DFT-r2SCAN run on tantalum(III) nitride (P-6m2), free-standing (0001) nanofilm (thickness 1.3 nm), 9 atomic layers, both faces Ta-terminated (remark: magnetic here, unlike the bulk, perhaps spuriously) finished: optimized spacing between layers 1 and 2, counted from the top surface = 1.470 Å, optimized spacing between layers 2 and 3, counted from the top surface = 1.417 Å, optimized spacing between layers 3 and 4, counted from the top surface = 1.450 Å
B3LYP-D4/C-PCM run on Si(C3H7)(OH)2–OSiH3 in an aqueous environment, before any attack on the bond shown by the dash finished: Si-O bond distance (bond to the leaving group) = 1.634 Å
HSE06 ΔSCF on r2SCAN geometries run on tetragonal rutile tin(IV) oxide, F-on-O substitution (FO), charge +1, atom: O with 3 Sn at 2.04 to 2.11 Å and 1 F at 2.60 Å, 2.6 Å from the defect (remark: such values missed their lab check) finished: O 1s core-level shift relative to the perfect crystal = 0.73 eV
DFT-r2SCAN run on GaN (P63mc) with S on 2.08% of the N sites (9.2×10²⁰ cm⁻³), periodic array of neutral dopants, at the undoped r2SCAN lattice, no spin-orbit coupling (remark: not checked against measurements) finished: n/N_D = 1
transition-state theory on rev-vdW-DF2//r2SCAN+rVV10 (no better than guessing on published processes) run on bare Ru(0001) versus amorphous SiO2 with 4.1 Si-CH3 per nm², initial uptake of tricarbonyl(trimethylenemethane)ruthenium after the inhibitor (dimethylamino)trimethylsilane (100 Pa; a layer with a one-molecule gap in each cell wherever it stays), precursor at 10 Pa (remark: this method missed its lab check on sticking probabilities; first steps on ideal surfaces, not a film's selectivity; one patch of a glass that a learned potential made; the slab may have a lower form; this approach missed its lab check on selectivity; uptake on Ru(0001) may be too high; uptake on methylated SiO2 may be too low) finished: log10 of the uptake rate on Ru(0001) over that on methylated SiO2 (150 °C) = 19.4, log10 of the uptake rate on Ru(0001) over that on methylated SiO2 (250 °C) = 16.1, log10 of the uptake rate on Ru(0001) over that on methylated SiO2 (350 °C) = 13.8
DFT-PBEsol run on LaPd2Sb2 (P4/nmm), r2SCAN structure finished: ρ₀λ product along a (constant mean free path approximation) = 18.5 ×10⁻¹⁶ Ω m², ρλ along the c axis at constant λ = 33.2 ×10⁻¹⁶ Ω m², ρ×λ figure of merit (constant mean free path, from the isotropic average of the conductivity tensor) = 21.7 ×10⁻¹⁶ Ω m²
rev-vdW-DF2 run on substitutional Mo on the Pt site in freestanding 1T-PtSe2 monolayer finished: most stable charge state for E_F at midgap = 0.00 e
ωB97M-V//ωB97X-D3(BJ) run on pre-reaction complex for the gas-phase abstraction reaction Ti(CH3)Cl3 + H → Ti(CH3)Cl2 + HCl, doublet (remark: not checked against measurements) finished: enthalpy minus the summed enthalpies of the isolated reactants, all at 298 K = 2.6 kJ mol⁻¹
transition-state theory with Eckart tunneling on PBE0-D3(BJ)//ωB97X-D3(BJ) run on protolytic cleavage of a ligand from IrF6 by (CH3)3CNH2 yielding Ir((CH3)3CNH)F5 and HF in the gas phase (remark: the same calculation in ωB97M-V missed its lab check on rates; needs a change of spin, so may be far slower; strong spin-orbit coupling is left out) finished: log₁₀ k_∞(100 °C) on the quartet PES (k_∞ in cm³ molecule⁻¹ s⁻¹) = -21.2, log₁₀ k_∞(200 °C) on the quartet PES (k_∞ in cm³ molecule⁻¹ s⁻¹) = -19.5, log₁₀ k_∞(300 °C) on the quartet PES (k_∞ in cm³ molecule⁻¹ s⁻¹) = -18.3, log₁₀ k_∞(400 °C) on the quartet PES (k_∞ in cm³ molecule⁻¹ s⁻¹) = -17.5
r2SCAN + transition-state theory with a kT/h prefactor run on vacant O site near the junction of HfO2 with the (001) surface of Si, 1.1 Å into the amorphous HfO2 from interface 1, the upper (001) face of Si against HfO2, total charge +1, reaction: H in the O vacancy → the vacancy + H on a nearby anion (remark: one path at one site in one model; not checked against measurements) finished: log10 of the ZPE-corrected forward rate constant in s⁻¹ at 125 °C = -5.4, log10 of the ZPE-corrected forward rate constant in s⁻¹ at 400 °C = 2.3
r2SCAN+rVV10 run on (-111)-oriented monoclinic ZrO2 after surface hydroxylation (4.5 × 10¹⁴ OH/cm² in bridging sites), C atom (in C3H7Cl2Si; bonded to 2 H and 2 C) of reacted Si(nPr)Cl3 (split into C3H7Cl2Si (on O and Zr) and Cl (on Zr)), coverage 0.75 per nm² (remark: other products may be lower) finished: smallest bond length d(C–H) = 1.09 Å, largest bond length d(C–H) = 1.10 Å, length of the shortest carbon–carbon bond = 1.52 Å, longest C–C bond = 1.53 Å, z − z(top heavy atom of the adsorbate-free surface) = 3.1 Å
transition-state theory on r2SCAN-D4//PBE0-D3(BJ) run on gas-phase reaction Zn(OEt)2 → Zn(OH)(OEt) + C2H4 (remark: not checked against measurements) finished: log10 k∞ (s⁻¹) at 200 °C = -12.2, log10 k∞ (s⁻¹) at 300 °C = -7.6, log10 k∞ (s⁻¹) at 400 °C = -4.3
DFT-r2SCAN run on As substituting for Si at the Σ5 (310)[001] symmetric tilt grain boundary in diamond-cubic Si, substituting for Si 1.0 Å from the boundary plane, charge 0, one solute atom per 0.94 nm² (remark: not checked against measurements; a carrier is delocalized, so it depends on the cell's size) finished: segregation energy ΔE_seg from a bulk Si substitutional site (negative if bound) = -0.04 eV
ωB97X-D3(BJ) run on the gas-phase silylation Mo(CH2CHCH2)Cp(CO)2 + SiH4 → Mo(SiH3)Cp(CO)2 + CH3CHCH2 finished: molar activation entropy from infinitely separated reactants along the singlet reaction path at 1 bar and 298 K = -131.6 J/(mol K), zero-point energy correction to the activation enthalpy from separated reactants (singlet pathway) = 0.7 kJ mol⁻¹
LDA on r2SCAN+rVV10 geometries run on slab model of the tetragonal HfO2 (001) surface (P42/nmc, free-standing, 6 cation layers), indexed on a 3.6 × 3.6 × 5.2 Å cell, with 1 × (O replaced by NH) on each face per 25 Å² cell (remark: not checked against measurements; it may have no barrier to the lower form; only metastable) finished: surface formation energy (mean of both faces, relative to the crystal and free NH3 and H2O at 0 K) = 2.31 J/m^2, formation energy relative to bulk monoclinic P21/c and gas-phase NH3 and H2O at 0 K = 725.9 meV per cation, reaction energy relative to the bare film per O replaced by NH, with NH3 consumed and H2O released (negative if favorable) = 0.894 eV
harmonic transition-state theory on r2SCAN+rVV10//rev-vdW-DF2 run on dissociation step *CNH2 → *NH2 + *C on the (111) facet of Al3Sc terminated by both Al and Sc (remark: the same calculation in rev-vdW-DF2 missed its lab check on barriers; an adsorbed atom has sunk below the surface) finished: log10 of the reverse rate constant in s⁻¹ at 300 °C, per site at unit coverages = -9.0